Task: estimate the r²SCAN+rVV10 result for a surface Ru atom (bonded to H, 6 Al and 4 Ru, and to C of the adsorbate; 0.1 Å above the adsorbate-free surface's top heavy atom) beside reacted AlMe2(OiPr) (split into C4H10AlO (on Al and Ru) and CH3 (on Ru)) on clean (110)-oriented RuAl surface (θ = 1.00 nm⁻²) (remark: other products may be lower).
Answer: bond length d(Ru-H) 1.87 angstrom, smallest bonded Ru–Al distance 2.56 angstrom, Ru-Al bond length (max) 2.66 angstrom, shortest Ru–Ru bond 2.81 angstrom, longest Ru–Ru bond length 3.08 angstrom and Ru–C bond length to the adsorbate 2.40 angstrom

Task: estimate the r²SCAN+rVV10 on rev-vdW-DF2 geometries result for an ordered monolayer of the alcohol C12H26O (R-OH → RO* + H*, R = dodecyl, H* on a surface anion) on unfunctionalized Cu2O(111) (areal density 4.84 nm⁻², 3-molecule supercell) (remark: not checked against measurements; a non-stoichiometric surface may be more stable; not every molecule is bonded to the surface; protons moved, so the layer isn't quite the equation's product; includes a rearrangement of the surface).
Answer: per-molecule reaction energy ΔE_r (from the uncoated surface and gaseous reactant, ΔE_r < 0 favorable) -2.06 eV

Task: estimate the ωB97M-V//ωB97X-D3(BJ) result for the gas-phase dissociation IrMe(CO)⁻ → Ir(CO) + CH3⁻ (remark: not checked against measurements; includes a large, rough spin-orbit shift).
Answer: 0 K dissociation energy 4.43 eV

Task: estimate the optB88-vdW//rev-vdW-DF2 result for the formation of Al(N(CH3)2)2* and acac* from (acac)Al(N(CH3)2)2* on IrAl(110) terminated by both Al and Ir atoms (acac: acetylacetonate) (remark: this method puts whole depositions too far uphill).
Answer: ΔE_r (each adsorbed species calculated separately) 0.21 eV

Q: What does r²SCAN ΔSCF on r²SCAN+rVV10 geometries give for an O atom (in C3H8ClOSi; bonded to H and Si; donating an H bond to O) of the adsorbed product of the step O-Si(nPr)Cl2* + H2O → O-Si(nPr)Cl(OH)* + HCl (earlier: Si(nPr)Cl3 binds at O-H and loses Cl as HCl) on amorphous SiO2 with 4.1 OH per nm² (coverage 0.69 per nm²) (remark: its lab check passed, but had no case like this; one small patch, and a learned potential made the glass; the surface is metastable, as it has a lower form; the product may have lower forms)?
A: The O 1s BE (vs. E_vac of the adsorbate-free surface, one-point calibration to experiment) is 538.20 eV, the ΔE_B(O 1s) relative to the substrate line is -0.01 eV, the O 1s initial-state shift vs. the substrate line is -0.41 eV and the final-state contribution to the O 1s core-level shift relative to the substrate peak is 0.40 eV.

Task: estimate the r²SCAN-D4//ωB97X-D3(BJ) result for the gas-phase dissociation Se(SiMe3)F → SeF + SiMe3 (remark: not checked against measurements).
Answer: bond dissociation energy D_0 3.25 eV

Q: What does HSE06 give for a regular Si-N bond near the interface of Si3N4 on Si(001) (0.5 Å into the Si from interface 1, total charge 0, reaction: Si-N + H2O → Si-OH + H-N) (remark: one path at one site in one model; the start is hardly a minimum; not checked against measurements)?
A: The E_IS − E(site⁰) − E(H2O, gas) is 0.89 eV.

Task: estimate the transition-state theory with Eckart tunneling on PBE0-D3(BJ)//ωB97X-D3(BJ) result for the addition MoOCl3(g) + H2(g) → MoH(OH)Cl3(g) (remark: not checked against measurements; may be far slower at low pressure).
Answer: log10 rate constant (cm3 molecule-1 s-1, 100 °C, high-P limit) -32.9, log10 rate constant (cm3 molecule-1 s-1, 200 °C, high-P limit) -28.7, log10 rate constant (cm3 molecule-1 s-1, 300 °C, high-P limit) -26.0 and log10 rate constant (cm3 molecule-1 s-1, 400 °C, high-P limit) -24.0

Q: What does HSE06 give for free-standing hexagonal BN monolayer with one N atom replaced by CH (remark: not checked against measurements)?
A: The formation energy when neutral (from graphite, H2 gas and N2 gas) is 2.65 eV.

Q: What does r²SCAN give for O-vacancy defect near the interface of an amorphous HfO2 film on amorphous InGa3Zn2O8 (6.3 Å into the amorphous InGa3Zn2O8 from interface 2, total charge +1, reaction: H in the O vacancy → the vacancy + H on a nearby anion) (remark: one path at one site in one model; not checked against measurements)?
A: The forward activation energy is 1.24 eV, the reverse energy barrier is 1.87 eV and the reaction energy (negative = exothermic) is -0.63 eV.

Task: estimate the r²SCAN+rVV10 result for Cl-adsorbed Pt(110) (θ = 9.2 Cl/nm², initially adsorbate-free surface) (cell area 0.87 nm²) (remark: from a provisional projection; its electronic state is in doubt; r2SCAN+rVV10's magnetism here may be an artefact).
Answer: mean ICOHP of the intact Pt–Pt back bonds before modification, for surface Pt bonded to 1 Cl of the added atoms -1.25 eV and final-state average ICOHP of the unbroken back bonds to Pt of surface Pt atoms having 1 added Cl neighbours -1.15 eV

Task: estimate the r²SCAN result for ZrO2:Ga,Nb (3.12 and 3.12 cat%, respectively) in the monoclinic P21/c phase (zero stress, one Zr30GaNbO64 special quasirandom structure (SQS)).
Answer: mean static k value at fixed strain 20.6, lowest principal static κ at fixed strain 17.0, intermediate principal value of the clamped static dielectric tensor 21.5 and largest eigenvalue of the static dielectric tensor at fixed strain 23.3